According to r²SCAN, a (100) slab of silver aluminum oxide (Ag2Al2O5) (C2/m, no. 12) has a surface energy of 0.30 J/m2.
According to r²SCAN, Zn2AuAlSe4 (R-3m) has a volume of 23.1 Å³/atom.
According to derived from HSE06, and from the study of doping limits (r2SCAN+rVV10, against HSE06's band edges), lithium magnesium gallium telluride (LiMg2GaTe4) (Pmn21, no. 31) has a span between the two doping limits of 0.91 eV.
At the r²SCAN level, the (100) surface of CaGd2Al4SiO12 (I41/acd) (remark: may be polar) shows a surface energy of 2.22 J/m2.
According to r²SCAN, barium strontium titanium oxide (BaSrTi2O6) (P4/mmm, no. 123) has a density of 5.61 g/cm³, an energy above competing phases of 5 meV/atom and a cohesive energy of 6.45 eV/atom.
According to HSE, ordered ThTe1.5Se1.5 (Pm, no. 6) has a computed least direct gap of 1.25 eV and a computed band gap with spin-orbit coupling of 0.85 eV.
According to r²SCAN, yttrium cobalt boride (YCo4B4) (P42/nmc, no. 137) has a shear modulus of 117 GPa and a Young's modulus of 302 GPa.
At the r²SCAN level, intermetallic NiCuZnAl (F-43m, no. 216) shows a shear modulus of 57 GPa and a Young's modulus of 151 GPa.